Calculated properties

Formula & Method & Remark & Result & experiment \\
\hline
cubic InP (110)/tetragonal InGaAs2 (100) [zincblende (110)] stack & r²SCAN+rVV10 with dielectric-dependent hybrid r²SCAN band edges & not checked against measurements & valence offset (film less substrate) -0.53 eV; conduction offset (film less substrate) 0.42 eV & - \\
hexagonal ZnO (10-10)/rhombohedral Al2O3 (01-12) stack & r²SCAN+rVV10 with HSE06 band edges & - & valence offset (film less substrate) 1.48 eV; conduction offset (film less substrate) -4.19 eV & the interface of ZnO with Al2O3: valence band offset 0 eV (in size, ZnO is Al-doped) \\
cubic SiC2N4 (110)/monoclinic Ga2Se3 (010) stack & r²SCAN+rVV10 with HSE06 band edges & - & valence offset (film less substrate) -1.45 eV; conduction offset (film less substrate) 2.05 eV & - \\
tetragonal ThOSe (001)/rhombohedral ZrCl2 (0001) stack & r²SCAN+rVV10 with HSE06 band edges & - & valence offset (film less substrate) -1.32 eV; conduction offset (film less substrate) -1.38 eV & - \\
cubic SrTiO3 (110)/rhombohedral BiAlO3 (11-20) stack & r²SCAN+rVV10 with HSE06 band edges & - & valence offset (film less substrate) -0.06 eV & - \\
cubic PbTiO3 (100)/hexagonal BeO (10-10) stack & r²SCAN+rVV10 with HSE06 band edges & - & valence offset (film less substrate) 1.10 eV; conduction offset (film less substrate) -5.79 eV & - \\
cubic BAs (110)/tetragonal AlInAs2 (112) [zincblende (110)] stack & r²SCAN+rVV10 with HSE06 band edges & - & valence offset (film less substrate) 0.58 eV; conduction offset (film less substrate) 0.94 eV & - \\
P-4m2 CdZnTe2(100) [zincblende (110)] on P-4m2 InGaSb2(100) [zincblende (110)] & r²SCAN+rVV10 with HSE06 band edges & not checked against measurements & valence offset (film less substrate) -0.76 eV; conduction offset (film less substrate) 0.66 eV & - \\